DFT results

Crystal; Space group; System; Functional; Remark; Result
α-cristobalite SiO2(101) surface with 4.9 single silanol groups per nm²; -; "band of the torsion of OH bonded to Si (mixed with the symmetric N-C stretch of CH3 bonded to N; rock of CH3 bonded to N; one mode per cell) at the reacting site after the step O-H* + SiMe2(NMe2)2 → O-SiMe(NMe2)2* + CH4, computational cell 1.6 nm² in area"; r2SCAN+rVV10; "such values missed their lab check in r2SCAN+rVV10; the product may have lower forms"; harmonic normal-mode frequency 1007 cm-1
HfO2; P21/c; cleavage on the (101) plane, baddeleyite structure, axes a < b < c, β = 100°, cut between atomic planes 1.10 Å apart, with O outermost on both sides; r²SCAN; -; "rigid decohesion energy at an opening of 1.05 Å 3.247 J/m2; rigid decohesion energy at an opening of 1.4 Å 4.058 J/m2; rigid decohesion energy at an opening of 1.9 Å 4.769 J/m2; rigid decohesion energy at an opening of 2.6 Å 5.235 J/m2; rigid decohesion energy at an opening of 3.6 Å 5.452 J/m2; unrelaxed cleavage energy at full separation 5.521 J/m2"